Calculated properties

GaAs in F-43m, interstitial F at the As core of the 90° Shockley partial, Burgers vector 1/6⟨112⟩, line along ⟨110⟩, glide plane (111), core structure: glide set, with the double-period reconstruction, one defect per 16.0 Å of line / r2SCAN meta-GGA / distance from F to its nearest atom (at the core, charge -1) 1.99 Å / Löwdin charge of F (at the core, charge -1) -0.51 e / distance of its best site from the core's centre (charge -1) 1.8 Å / excess Voronoi volume of its best site in the clean core (charge -1) 4.4 %